HSE06+D3 predicts that a sheet of In2Te3 (C2/m) (1 layer) has a cleavage energy E_cl of 0.18 J/m^2. r²SCAN gives a neutral Co-on-Ru antisite in MnRuCoSn (F-43m) (32-atom cell) a density of states within about 0.4 eV of the Fermi energy of 0.768 states/eV per atom, a DOS spin polarization near E_F of 14.93 %, a net μ_spin per cell of 36.64 μ_B and a largest atomic spin magnetic moment of 3.632 μ_B. r2SCAN+SOC predicts that a Cd_Zn center in SrPtZn (Pnma) (with 25% cadmium) has a density of states within about 0.4 eV of the Fermi energy of 0.338 states/eV per atom. HSE06 predicts that the (100) surface of BaAgSF (P4/nmm) (d_slab = 12.6 Å) has an E_surf of 0.59 J/m^2. r2SCAN+rVV10 predicts that Ir₂PdSn₄ (R-3m) has a density of states within about 0.4 eV of the Fermi energy of 0.394 states/eV per atom. r2SCAN+rVV10 gives Zr5NO2 (C2/c) a formation energy of -2.00 eV atom⁻¹. SevenNet-0 (machine-learned potential) gives Ge₃Se₂O₄ (P1) (remark: doubtful: the cell and its end members may not have kept one structure) an E_mix (ref. GeO₂ and GeSe₂, both P3121) of 104.7 meV/atom. r²SCAN predicts that SrPt₂CuGa (I-4m2) has a formation energy of -0.68 eV atom⁻¹.